{"formula": "bare 4H-SiC(11-20)", "case": "C atom (bonded to 3 H and N; the lower in binding energy of 2 such) of intact adsorbed SiMe3(NMe2), at a coverage of 0.93/nm²", "xc": "HSE06 ΔSCF on r2SCAN+rVV10 geometries", "remark": "not checked against measurements; at best metastable, as a reacted form is lower", "ΔEB(C 1s) relative to C bound to one N and 3 H in gaseous (CH3)3SiN(CH3)2 [eV]": -0.30}